Task: estimate the rev-vdW-DF2 result for trigonal W3MoSe6Te2 in P3m1 ((0001)-plane biaxial strain: +1.5%, cell clamped out of plane).
Answer: direction-averaged hole mass mh (harmonic mean) 0.865 m0

Task: estimate the MACE-MPA-0 (machine-learned potential) result for Ca2CoAg in P4/mmm.
Answer: modulus of rigidity (Hill average) 19.99 GPa, Hill-averaged Young's modulus 51.13 GPa, C11 62.38 GPa, C12 26.09 GPa, C13 28.53 GPa and C33 56.18 GPa

Q: What does revPBE give for orthorhombic zirconium hafnium silicide ZrHfSi2 in Pmmm (remark: doubtful: it includes the strain energy of another functional's geometry)?
A: The E_form is -0.5 eV atom⁻¹.

Task: estimate the MACE-MPA-0+D3(BJ) (machine-learned potential) result for rhombohedral AsSb3Se2Te4 in R3m.
Answer: modulus of rigidity (Hill average) 19.11 GPa, Hill-averaged Young's modulus 49.52 GPa, C11 72.87 GPa, C12 27.05 GPa, C13 30.04 GPa and C33 49.32 GPa